Calculated properties

[r²SCAN] Ti3Cu4Ge2 in P-62m, no. 189, (10-10) slab, film 5.3 angstroms in thickness: average nearest-neighbour interatomic distance = 2.431 angstrom, vertical distance between the film's topmost and bottommost nuclei = 3.900 angstrom, minimum interatomic distance = 2.394 angstrom
[r²SCAN] gadolinium titanate pyrochlore, La substituting for Gd (La_{Gd}), 1 out of 8: substitutional energy = 0.1 eV
[r²SCAN] Hg2Zn3S2Te3 in Imm2, no. 44, (1 0 0) slab, film 8.4 angstroms in thickness: average nearest-neighbour interatomic distance = 2.490 angstrom, vertical distance between the film's topmost and bottommost nuclei = 7.619 angstrom, minimum interatomic distance = 2.268 angstrom
[AM05] ScVO3 in R-3, no. 148, (10-11) slab, film 8.5 angstroms in thickness: work function Φ = 2.6 eV
[r²SCAN] BaCO3 in Ama2, K substituting for Ba, 12.5% K: M_tot per cell = 1 Bohr magnetons, max. atomic spin moment ms = 0.053 Bohr magnetons
[r²SCAN] NbWMo2 in Immm, (100) surface, 9.5 Å film: surface formation energy = 3.7 J/m2
[GGA-PBEsol] SrMgCu2Si2 in P-3m1, neutral Cu-on-Si antisite, 24-atom cell: DOS within ~0.4 eV of EF = 0.402 states/eV per atom
[r2SCAN+SOC] Zr2MoGe2 in P4/mbm, no. 127, (1 0 0) slab, film 10.2 angstroms in thickness: work function Φ = 4.0 eV
[SCAN] MgHfO3 in R-3: formation enthalpy = -3.5 eV/atom
[MACE-MPA-0 (machine-learned potential)] CdHgZn6TeSe7 in Cm, no. 8: atomic volume = 26 Å^3/atom
[rev-vdW-DF2] InGaS2 in P6_3mc, no. 186, ultrathin sheet, 2-layer-thick film (remark: doubtful): CBM depth below vacuum = 5.2 eV
[r²SCAN] MoCr8 in I4/mmm, no. 139, (1 0 1) slab, film 8.1 angstroms in thickness: average nearest-neighbour interatomic distance = 2.312 angstrom, vertical distance between the film's topmost and bottommost nuclei = 6.915 angstrom, minimum interatomic distance = 2.185 angstrom
[SevenNet-0 (machine-learned potential)] LiBiF4 in I41/a: formation enthalpy = -2.6 eV/atom
[PET-MAD-S 1.6 (machine-learned potential)] KIrS2 in P-3m1, no. 164: formation enthalpy = -0.9 eV/atom
[TM] Pt2CuGa in I4/mmm, no. 139, neutral antisite Cu on the Pt sublattice (Cu_{Pt}), relative to the pure elements, supercell of 32 atoms (remark: doubtful: it includes the strain energy of another functional's geometry): ΔEf = 0.8 eV
[GGA-PBEsol] LaTaN2O in Pmc2_1, no. 26, neutral N vacancy defect (Vac_{N}) (5-fold site), relative to the pure elements, supercell of 40 atoms: ΔEf = 3.3 eV
[GW (G₀W₀@r2SCAN)] BaAs3 in P2_1/c, no. 14, (0 0 1) slab, film 8.5 angstroms in thickness: calculated band gap = 1.1 eV
[AM05+U] α-silver gallium oxide, Cr substituting for Ga (Cr_{Ga}), 25% Cr doping: calculated widest band gap in the vicinity of the Fermi level = 0.815 eV, calculated energy of the lowest unoccupied state relative to the highest occupied state = 0.815 eV; vs expt.: undoped AgGaO2 (α, R-3m): band gap 2.4 eV
[HISS] FrK2As in Fm-3m, no. 225, (1 1 0) slab, film 11.7 angstroms in thickness: calculated minimum direct band gap = 0.566 eV
[GGA-PBEsol] LiBaP in P-6m2, no. 187, (11-20) slab, film 8.7 angstroms in thickness: CBM depth below vacuum = 2.1 eV
[optB88-vdW] Hf3Ge2 in P4/mbm, no. 127 (remark: doubtful: it includes the strain energy of another functional's geometry): formation enthalpy = -0.7 eV/atom
[HSE12s] Hf2Pt3Pd in P4mm, no. 99, (1 1 0) slab, film 7.2 angstroms in thickness: work function Φ = 4.4 eV
[rVV10] YBiCl6 in C2, no. 5, S substituting for Cl (S_{Cl}) (site 2 of 3), 1 out of 24: M_tot per cell = 1 Bohr magnetons, max. atomic spin moment ms = 0.706 Bohr magnetons
[GGA-PBEsol] ScIrAl2 in Cmcm: lowest zone-center optical phonon frequency (negative if imaginary) = 97.44 cm-1
[MS1] Mg6InAl in P4/mmm, no. 123, Cd substituting for Mg (Cd_{Mg}) (next to 4 In and 8 Mg), 1 out of 24 (remark: doubtful: it includes the strain energy of another functional's geometry): substitutional energy = -0.1 eV
[r2SCAN+D3(BJ)] LiYI4 in P2/m, no. 10 (remark: doubtful): electron effective mass = 0.77 mₑ
[r²SCAN] CaIrP in P213: lattice constant a = 6.183 angstrom, crystallographic density Dx = 7.398 g cm⁻³, average nearest-neighbour interatomic distance = 2.500 angstrom, minimum interatomic distance = 2.250 angstrom
[BEEF-vdW] SrCa2Mg2Ga2 in R-3m, no. 166, (11-20) slab, film 4.8 angstroms in thickness (remark: doubtful: it includes the strain energy of another functional's geometry): surface formation energy = 0.6 J/m2
[r2SCAN+SOC] La2TiIr3Si4 in C222, no. 21: DOS within ~0.4 eV of EF = 0.593 states/eV per atom
[r²SCAN] sodium hexachloromolybdate(III) in P-31c, no. 163, Cr substituting for Mo (Cr_{Mo}), 1 out of 4: substitutional energy = -1.2 eV
[HSE06+D3(BJ)] CaPS3 in C2/m, no. 12, ultrathin sheet, 1L nanosheet: ionization potential = 7.6 eV
[BEEF-vdW] ZrTa3Nb4 in P4/mmm, no. 123, neutral Zr vacancy defect (Vac_{Zr}), 32-site supercell: DOS within ~0.4 eV of EF = 1.300 states/eV per atom